Calculated properties

formula	symmetry	case	functional	calculated smallest direct gap [eV]	measured
HfO3Sn	R-3	(0001) in-plane biaxial strain of +3%	HSE06	4.211	-
O6Si2Ti	C222	(100) in-plane biaxial strain of -2.25%	HSEsol	6.143	-
willemite-II Si3N4	I-43d	+3% biaxial strain in the (001) plane	HSE06@PBE	5.438	unstrained Si3N4 (c (cubic), Fd-3m): band gap 4.8 eV
CdO10Sn4Zn	Amm2	(010) in-plane biaxial strain of +2%	HSE06@PBE	2.536	-
C2SiSn	P3m1	(0001) plane strained biaxially by -2.25%, remaining dimensions unchanged	PBEsol0	4.746	-
BaCa2Sb2	P-3m1	constrained to the BaCa2Bi2 lattice	HSE06@PBE	2.201	-
HfO2	C2/m	+0.8% biaxial strain in the (100) plane	HSE06@PBE	7.066	unstrained HfO2 (phase not stated): smallest direct gap 5.9 eV
KBiHf2O6	Amm2	at 8 GPa	mBJ	5.155	-
Rh2O3(II)-type gallia	-	-	r2SCAN	3.320	Ga2O3 (β, C2/m): smallest direct gap 4.9 eV (ARPES)
HgMgS2	R3m	-	PBE0@PBE	2.378	-
BC8 carbon	-	(110) in-plane biaxial strain of -1.2%	SCC-DFTB (tight binding)	4.245	unstrained C (diamond, Fd-3m): smallest direct gap 7.4 eV (298 K)
Mo4SeTe7	Pm	-	HSE06@PBE	1.249	-